tetragonal ordered Cs<sub>0.5</sub>Rb<sub>0.5</sub>H (P4/mmm), (110) biaxial strain, ε = -2.4% by PBEsol -> out-of-plane strain ε<sub>⊥</sub> for the (110) orientation 1.237 %
tetragonal PbGeTe<sub>6</sub> (P4/mmm), (110) biaxial strain, ε = +2.4% by r²SCAN -> out-of-plane strain ε<sub>⊥</sub> for the (110) orientation -2.744 %
TiCo4Al3 (P4/mmm), +1.2% biaxial strain in the (110) plane by r²SCAN -> out-of-plane strain ε<sub>⊥</sub> for the (110) orientation -0.828 %
tetragonal Zr<sub>4</sub>N<sub>2</sub>O<sub>5</sub> (I4cm), (110) biaxial strain, ε = -1% by r²SCAN -> out-of-plane strain ε<sub>⊥</sub> for the (110) orientation 0.848 %
tetragonal Ta<sub>3</sub>Ni<sub>4</sub> (I4/mmm), (110) biaxial strain, ε = -1.6% by r²SCAN -> out-of-plane strain ε<sub>⊥</sub> for the (110) orientation 1.190 %
Ba2ZnF6 (I4/mmm), -3% biaxial strain in the (110) plane by HSE06 -> out-of-plane strain ε<sub>⊥</sub> for the (110) orientation 3.271 %
tetragonal MgC<sub>2</sub> (P4<sub>2</sub>/mnm), (110) biaxial strain, ε = -0.75% by HSE06 -> out-of-plane strain ε<sub>⊥</sub> for the (110) orientation 0.213 %
Mn3AuN (P-4m2), +3% biaxial strain in the (110) plane by r²SCAN -> out-of-plane strain ε<sub>⊥</sub> for the (110) orientation -2.098 %